Simulation summary

PtSnTe3S [P3m1], uniaxial strain ∥ [11-20]: +1% by LDA (VWN) -> near-Fermi-level density of states (DOS, window half-width ≈ 0.2 eV) 0.402 states/eV per atom
Ge6SiC [R3m] by PBEsol -> near-Fermi-level density of states (DOS, window half-width ≈ 0.2 eV) 0.085 states/eV per atom
SrCu2Al3 [P6/mmm] by r²SCAN -> near-Fermi-level density of states (DOS, window half-width ≈ 0.2 eV) 0.291 states/eV per atom, ħω_p (directional average) 5.377 eV, free-carrier plasma energy in the ab plane 5.330 eV, Drude plasma frequency for light polarized along c 5.470 eV, direction-averaged resistivity scaling figure of merit (ρ0λ) 15.15 10⁻¹⁶ Ω m², in-plane ρλ product 15.05 10⁻¹⁶ Ω m²
MoAl2Cu [Pmmm], fixed MoPt2Cu cell by HISS -> near-Fermi-level density of states (DOS, window half-width ≈ 0.2 eV) 0.365 states/eV per atom, mean Fermi velocity ⟨vF⟩ 6.375 10⁵ m/s
ZrWSe3Te [P3m1], pressurized to 4 GPa by r2SCAN+rVV10 -> near-Fermi-level density of states (DOS, window half-width ≈ 0.2 eV) 0.422 states/eV per atom
Y2Fe4Si3Ge [Amm2], (001) biaxial strain, ε = -2.4% by PBEsol -> near-Fermi-level density of states (DOS, window half-width ≈ 0.2 eV) 1.061 states/eV per atom, E_strained − E_unstrained 12.88 meV per atom, mean in-plane stress σ∥ (positive = tensile) -5.649 GPa
Ga3AlAs2Bi2 [Cmm2], fixed Ga3AlAs2Sb2 cell by PBEsol -> near-Fermi-level density of states (DOS, window half-width ≈ 0.2 eV) 0.035 states/eV per atom
Zr2ZnN [R-3m] by PBEsol -> near-Fermi-level density of states (DOS, window half-width ≈ 0.2 eV) 0.577 states/eV per atom, mean Fermi velocity ⟨vF⟩ 3.463 10⁵ m/s, shear modulus (VRH average) 59.45 GPa, aggregate Young's modulus Y (VRH) 155.6 GPa, elastic tensor component C11 268.6 GPa, elastic tensor component C12 67.00 GPa
ScSnTe [P4/nmm], pressurized to 4 GPa by HSE06 -> near-Fermi-level density of states (DOS, window half-width ≈ 0.2 eV) 0.367 states/eV per atom
RhCoP [F-43m] by rev-vdW-DF2 -> near-Fermi-level density of states (DOS, window half-width ≈ 0.2 eV) 0.437 states/eV per atom, mean Fermi velocity ⟨vF⟩ 6.115 10⁵ m/s
γ-MoC [P-6m2], +2% biaxial strain in the (10-10) plane by r²SCAN -> near-Fermi-level density of states (DOS, window half-width ≈ 0.2 eV) 0.203 states/eV per atom, mean Fermi velocity ⟨vF⟩ 5.550 10⁵ m/s, E_strained − E_unstrained 20.02 meV per atom, mean in-plane stress σ∥ (positive = tensile) 15.07 GPa
Ta3In [P4/mmm], under uniaxial strain of +2.4% in the [001] direction, other dimensions fixed by LDA -> near-Fermi-level density of states (DOS, window half-width ≈ 0.2 eV) 0.563 states/eV per atom, mean Fermi velocity ⟨vF⟩ 3.651 10⁵ m/s, E_strained − E_unstrained 6.442 meV per atom, longitudinal stress in uniaxial tension (+) or compression (−) 4.784 GPa
Sc2Te [I4/mmm], (001) biaxial strain, ε = -3% by r2SCAN+SOC -> near-Fermi-level density of states (DOS, window half-width ≈ 0.2 eV) 0.793 states/eV per atom, E_strained − E_unstrained 19.21 meV per atom, mean in-plane stress σ∥ (positive = tensile) -4.766 GPa
tetragonal YSi2, uniaxial strain ∥ [100]: -1.5% by LDA -> near-Fermi-level density of states (DOS, window half-width ≈ 0.2 eV) 0.418 states/eV per atom
SnMoS3Te [P3m1], pressurized to 4 GPa by r2SCAN+D3(BJ) (remark: doubtful) -> near-Fermi-level density of states (DOS, window half-width ≈ 0.2 eV) 0.354 states/eV per atom
WCu4Al3 [I4/mmm] by LDA -> near-Fermi-level density of states (DOS, window half-width ≈ 0.2 eV) 0.309 states/eV per atom
MgMo2Pt3 [P4/mmm] by r2SCAN+SOC (remark: doubtful: the average over energy may be far from the value at the Fermi level itself, and can even change the other way) -> near-Fermi-level density of states (DOS, window half-width ≈ 0.2 eV) 0.680 states/eV per atom
SrHg2As2 [R-3m], fixed SrSn2As2 cell by optB88-vdW -> near-Fermi-level density of states (DOS, window half-width ≈ 0.2 eV) 0.178 states/eV per atom
Nb5Mo [Cmmm] by r2SCAN-L -> near-Fermi-level density of states (DOS, window half-width ≈ 0.2 eV) 1.299 states/eV per atom
SnGe [C2/m] by PBEsol -> near-Fermi-level density of states (DOS, window half-width ≈ 0.2 eV) 0.040 states/eV per atom
Mo3RhPt2 [P4/mmm] by PBEsol+SOC -> near-Fermi-level density of states (DOS, window half-width ≈ 0.2 eV) 0.729 states/eV per atom
ScBiS2 [C2/c], uniaxial strain ∥ [010]: -0.8% by rMS-RPBEl -> near-Fermi-level density of states (DOS, window half-width ≈ 0.2 eV) 0.121 states/eV per atom
NiSn [P63/mmc], uniaxial strain ∥ [0001]: -1.5% by OFR2 -> near-Fermi-level density of states (DOS, window half-width ≈ 0.2 eV) 0.498 states/eV per atom, mean Fermi velocity ⟨vF⟩ 7.327 10⁵ m/s, E_strained − E_unstrained 1.795 meV per atom, longitudinal stress in uniaxial tension (+) or compression (−) -2.377 GPa
Mg3Ca [Pm-3m], fixed Mg3Y cell by LDA -> near-Fermi-level density of states (DOS, window half-width ≈ 0.2 eV) 0.633 states/eV per atom